HSE06 predicts that Al on N's site in free-standing monolayer h-BN (remark: the same atoms are lower as another defect; depends on the cell's size; a lower bound, as the guest's own compounds aren't counted; not checked against measurements) has an E^f(q = 0) at the B-rich limit, Al chemical potential set by bulk fcc Al of 6.58 eV and an E^f(q = 0) at the N-rich limit, Al chemical potential set by bulk fcc Al of 9.24 eV.

B2GP-PLYP-D3(BJ)//ωB97X-D3(BJ) gives the gas-phase dissociative electron attachment e⁻ + GeF4(NCMe) → GeF3(NCMe) + F⁻ (NCMe: acetonitrile) (remark: not checked against measurements) a thermochemical reaction threshold ΔE(0 K) of 1.92 eV.

HSE06 on r2SCAN geometries predicts that an In atom (bonded to 6 O; 3.20 Å from the defect) at interstitial H (charge -1; as H on metal; nearest metals Zn at 1.8 Å, In at 1.9 Å, Ga at 2.7 Å, In at 3.2 Å and Ga at 3.2 Å) in amorphous In-Ga-Zn-O (In:Ga:Zn = 1:3:2) (remark: such values missed their lab check, which had only other elements; a learned potential made the glass; usually not the lowest form at this charge) has a ¹¹⁵In quadrupolar coupling constant C_Q of -256 MHz.

r2SCAN + SOC + Boltzmann transport with a constant mean free path predicts that CrB-type SiSr (r²SCAN geometry, c < a < b setting) (remark: not checked against measurements) has a transverse orbital magnetoresistance Δρ/ρ at Bλ = 100 T nm (averaged over three axes) of 1.3 %, a transverse orbital magnetoresistance Δρ/ρ at Bλ = 1000 T nm (averaged over three axes) of 57 %, a three-axis-averaged longitudinal orbital magnetoresistance at Bλ = 100 T·nm of 0.31 % and a three-axis-averaged longitudinal orbital magnetoresistance at Bλ = 1000 T·nm of 7.8 %.

r2SCAN gives hcp-Zr symmetric tilt GB, GB plane (10-13), tilt axis [1-210] (remark: not checked against measurements) a bulk W_sep on the GB planes of 3.74 J m⁻².

r2SCAN on r2SCAN+rVV10 geometries predicts that a surface Si atom (bonded to Si and 2 Ge, and to O of the adsorbate; level with the adsorbate-free surface's top heavy atom) beside reacted tBuCOOH (turned into C5H11O2 (with H from the slab, on Si)) on H/Si₀.₅Ge₀.₅(100)-(2×1) with two H per dimer, one on each atom (θ = 0.82 nm⁻²) (remark: one random arrangement of the alloy; other products may be lower) has a Bader charge on Si in the ground state of 1.11 e and a net Bader charge of the core-ionized silicon atom, core-hole charge included of 0.23 e.

rev-vdW-DF2 gives the CH₃ adsorbate layer on the Si termination of ZrSi₂(021) (axis convention c < a < b) (slab area 0.92 × 10⁻¹⁴ cm² per cell) a WF at 5.5 per nm² of 3.71 eV, a mean net charge per adsorbate from Bader analysis, coverage 5.5 per nm² of -0.67 e, a WF at 6.6 per nm² of 3.65 eV, a mean net charge per adsorbate from Bader analysis, coverage 6.6 per nm² of -0.67 e, a WF at 7.6 per nm² of 3.65 eV and a mean net charge per adsorbate from Bader analysis, coverage 7.6 per nm² of -0.67 e.

PBEsol + Landauer transport predicts that the θ-CuAl₂ (-10 -3 -1)/(9 4 -3) 54° asymmetric GB (remark: the same calculation in r2SCAN missed its lab check on pure metals' clean boundaries; may not be converged) has a RA of 0.978 fΩ m², an average electron reflection coefficient, incident from the (-10 -3 -1) grain of 48.5 %, an average electron reflection coefficient, incident from the (9 4 -3) grain of 48.9 % and a G/A (Landauer) of 0.4976 ×10¹⁵ S/m².

transition-state theory with Eckart tunneling on ωB97M-V//ωB97X-D3(BJ) predicts that the gas-phase reaction MoH2Cp2 + cyclo[OSiH2OSiH2] → MoH(OSiH2OSiH3)Cp2 (second reactant: a molecular model of a siloxane ring of two Si; surface modeled: silica) (remark: not checked against measurements) has a log10 of the reaction efficiency k/k_coll at 100 °C in the high-pressure limit of -25.8, a log10 of the reaction efficiency k/k_coll at 200 °C in the high-pressure limit of -21.3, a log10 of the reaction efficiency k/k_coll at 300 °C in the high-pressure limit of -18.4 and a log10 of the reaction efficiency k/k_coll at 400 °C in the high-pressure limit of -16.4.

ωB97M-V without VV10//ωB97X-D3(BJ) gives gaseous GaF3(thf) (name: trifluoro(tetrahydrofuran)gallium) (remark: not checked against measurements) an isotropic static electronic polarizability of 11.0 Å³.

a mean-field microkinetic model on optB88-vdW//rev-vdW-DF2 (worse than guessing on published processes) predicts that thermal ALD of RuAl on Al-terminated RuAl(100) from Ru(acac)2(CO)2, then AlH3(N(CH3)3) (doses: 10 Pa for 2 s then 100 Pa for 10 s, with 5 s purges, acac: acetylacetonate) (remark: this model missed its lab check; the model has no sink for the precursor's carbon, so any that stays limits growth; some by-products' volatility is assumed; no growth of RuAl, with solid C favoured; that may be false, as this functional puts deposition too far uphill; not yet steady) has a net Al deposition per ALD cycle at 100 °C of 0.0055 atoms/nm² and a net Ru deposition per ALD cycle at 100 °C of 0.00 atoms/nm².

ωB97X-D3(BJ) gives gaseous CoMe2 (name: dimethylcobalt) a zero-point energy correction of 1.882 eV.